Simulation summary

gas-phase reaction Zr(NEt2)4 + HF → ZrF(NEt2)3 + HNEt2 by ωB97M(2)//PBE0-D3(BJ) (remark: not checked against measurements) -> reaction enthalpy at 298 K -128.6 kJ/mol
clean tungsten (110) surface, inhibitor layer of dichlorodimethylsilane (bound by SiMe2Cl2 → SiC2H6* + 2 Cl*), slab cell with a surface area of 1.48 nm² by optB88-vdW//r2SCAN+rVV10 (remark: r2SCAN+rVV10 missed its lab check on layers' densities and losses; its electronic state is in doubt) -> saturation coverage (until sites run out or further molecules gain over 0.7 eV less than the first) 2.0 molecules per nm²